Simulation summary

[HSE] Nb5TaIr2 [P-4m2] (remark: doubtful: it includes the strain energy of another functional's geometry): E_form = -0.56 eV/atom
[PET-OMat-S (machine-learned potential)] CrHfWN3 [P3m1, trigonal]: E_form = -0.72 eV/atom